Computed values

According to r2SCAN+rVV10 with HSE06 band edges, Pt (100) on a La$_{2}$O$_{2}$Se (01-11) substrate (remark: this method failed a lab check: a barrier's change between two metals on one substrate) has a Schottky barrier height for electrons of 2.04 eV and a Schottky barrier height for holes of 1.22 eV. According to r2SCAN+rVV10, ScAs (100) on a BaSnO$_{3}$ (100) substrate (remark: this method failed a lab check: work of separation) has a W$_{sep}$ of 1.33 J m-2. According to r2SCAN+rVV10, RbF (100) on a SrO$_{2}$ (001) substrate has a W$_{sep}$ of 0.326 J m-2, a shortest interatomic distance across the interface of 2.47 Å and an interface dipole of -0.864 eV. According to r2SCAN+rVV10, Na$_{3}$Sb (10-11) on a c-BN (110) substrate has a W$_{sep}$ of 0.506 J m-2, a shortest interatomic distance across the interface of 2.47 Å and an interface dipole of -1.70 eV. At the DFT-PBEsol level, Ti$_{6}$IrGa(312) surface (Pm-3, cubic) shows a surface energy σ of 2.21 J m-2. According to r2SCAN+rVV10 with HSE06 band edges, the AlF$_{3}$ (10-11)/SiO$_{2}$ (101) (I-42d) interface, fit 3 has a hole barrier from AlF$_{3}$ into SiO$_{2}$ of -2.28 eV and an electron barrier from SiO$_{2}$ into AlF$_{3}$ of 0.642 eV. At the r2SCAN+rVV10 level, Nb$_{2}$AlC (0001) on an orthorhombic BaTiO$_{3}$ (010) substrate shows a shortest interatomic distance across the interface of 1.97 Å and an interface dipole of 1.22 eV. According to DFT-r2SCAN, TiV$_{11}$B$_{8}$C$_{4}$ (Cmmm, orthorhombic) has a bulk elastic modulus of 283 GPa. According to r2SCAN+rVV10, Tc (10-10) on a BeO (10-10) substrate (remark: this method failed a lab check: work of separation) has a W$_{sep}$ of 2.03 J m-2. At the DFT-r2SCAN level, Nb$_{6}$SnC$_{2}$P$_{3}$ (P-6m2, hexagonal) shows a modulus of rigidity of 107 GPa and a Young's modulus of elasticity of 271 GPa. At the r2SCAN+rVV10 level, WSe$_{2}$ (0001) on a Bi$_{2}$Te$_{2}$S (0001) substrate shows a W$_{sep}$ of 0.274 J m-2, a shortest interatomic distance across the interface of 3.67 Å and an interface dipole of 0.00695 eV. At the r2SCAN+rVV10 level, P63/mmc Ti(10-10) on F-43m GaN(100) (remark: this method failed a lab check: work of separation) shows a W$_{sep}$ of 6.22 J m-2. According to r2SCAN+rVV10, MoP (10-10) on a NaF (100) substrate has a shortest interatomic distance across the interface of 3.32 Å and an interface dipole of 0.193 eV. At the r2SCAN+rVV10 with HSE06 band edges level, Mo$_{2}$C (101) on a MoO$_{3}$ (100) substrate (remark: this method failed a lab check: a barrier's change between two metals on one substrate) shows a Schottky barrier height for electrons of 0.247 eV and a Schottky barrier height for holes of 2.96 eV. At the r2SCAN+rVV10 level, RbF (100) on a MgSe$_{2}$ (100) substrate shows a W$_{sep}$ of 0.178 J m-2, a shortest interatomic distance across the interface of 3.33 Å and an interface dipole of -0.650 eV. According to r2SCAN+rVV10, Ho (0001) on a hexagonal GaN (0001)A substrate, fit 2 has a shortest interatomic distance across the interface of 2.11 Å and an interface dipole of -2.32 eV. According to r2SCAN+rVV10, Pm-3m TmMg(110) on P63mc AlN(11-20) (remark: this method failed a lab check: work of separation) has a W$_{sep}$ of 2.07 J m-2. According to r2SCAN+rVV10, Fm-3m MgO(100) on F-43m GaSb(100), fit 2 has a W$_{sep}$ of 0.663 J m-2, a shortest interatomic distance across the interface of 2.01 Å and an interface dipole of -1.73 eV. According to DFT-r2SCAN, HfO$_{2}$ with an AuCa metal gate (remark: a learned potential made the glass; this method failed a lab check: effective work function on HfO₂) has an effective metal work function of 3.30 eV. According to r2SCAN+rVV10 with HSE06 band edges, the orthorhombic BaTiO$_{3}$ (100)/AlInAs$_{2}$ (100) [zincblende (110)] interface has a hole barrier from BaTiO$_{3}$ into AlInAs$_{2}$ of -2.93 eV and an electron barrier from AlInAs$_{2}$ into BaTiO$_{3}$ of -0.817 eV. According to r2SCAN+rVV10, Cu (110) on a TlBiS$_{2}$ (0001) substrate has a shortest interatomic distance across the interface of 2.58 Å and an interface dipole of 0.783 eV. According to r2SCAN+rVV10, MgCu$_{2}$ (100) on a cubic ZnS (110) substrate (remark: this method failed a lab check: work of separation) has a W$_{sep}$ of 1.16 J m-2. According to r2SCAN+rVV10, Be (0001) on an AlN (10-10) substrate (remark: this method failed a lab check: work of separation) has a W$_{sep}$ of 1.89 J m-2. At the r2SCAN+rVV10 level, GaSb (110) on a RbHoSe$_{2}$ (10-14) substrate shows a W$_{sep}$ of 0.396 J m-2, a shortest interatomic distance across the interface of 2.54 Å and an interface dipole of 0.846 eV. At the r2SCAN+rVV10 level, P-4m2 AlInP2(001) [zincblende (100)] on C2221 BaNb2O6(021) shows a W$_{sep}$ of 0.676 J m-2, a shortest interatomic distance across the interface of 2.23 Å and an interface dipole of 1.67 eV. According to r2SCAN+rVV10 with HSE06 band edges, the HfS$_{2}$ (0001)/ZrS$_{2}$ (0001) interface has a hole barrier from HfS$_{2}$ into ZrS$_{2}$ of -0.0513 eV and an electron barrier from ZrS$_{2}$ into HfS$_{2}$ of 0.124 eV. At the r2SCAN+rVV10 level, Ba$_{2}$Nb$_{5}$O$_{9}$ (001) on a ThIr$_{5}$ (10-10) substrate shows a W$_{sep}$ of 2.35 J m-2, a shortest interatomic distance across the interface of 2.09 Å and a work function difference (Ba$_{2}$Nb$_{5}$O$_{9}$ minus ThIr$_{5}$) of -0.561 eV. At the r2SCAN+rVV10 with HSE06 band edges level, Pt$_{3}$Te$_{4}$ (0001) on a MgBr$_{2}$ (0001) substrate (remark: this method failed a lab check: a barrier's change between two metals on one substrate) shows a Schottky barrier height for electrons of 2.19 eV and a Schottky barrier height for holes of 3.27 eV. According to r2SCAN+rVV10 with HSE06 band edges, Pna21 ZnGeN2(010) on Cm AlGa3N4(010) [wurtzite (11-20)] has a hole barrier from ZnGeN$_{2}$ into AlGa$_{3}$N$_{4}$ of 0.0118 eV and an electron barrier from AlGa$_{3}$N$_{4}$ into ZnGeN$_{2}$ of -0.456 eV. According to r2SCAN+rVV10 with HSE06 band edges, Fd-3m ZnRh2O4(110) on Fm-3m HfO2(110) has a hole barrier from ZnRh$_{2}$O$_{4}$ into HfO$_{2}$ of 1.92 eV and an electron barrier from HfO$_{2}$ into ZnRh$_{2}$O$_{4}$ of -0.575 eV. According to r2SCAN+rVV10 with HSE06 band edges, P63mc GaN(10-10) on I41/amd GdVO4(110) (remark: 4f levels left out) has a hole barrier from GaN into GdVO$_{4}$ of 1.41 eV and an electron barrier from GdVO$_{4}$ into GaN of 0.154 eV. According to r2SCAN+rVV10 with HSE06 band edges, the monoclinic Ga$_{2}$O$_{3}$ (100)/ZnF$_{2}$ (101) interface has a hole barrier from Ga$_{2}$O$_{3}$ into ZnF$_{2}$ of 1.55 eV and an electron barrier from ZnF$_{2}$ into Ga$_{2}$O$_{3}$ of -0.431 eV.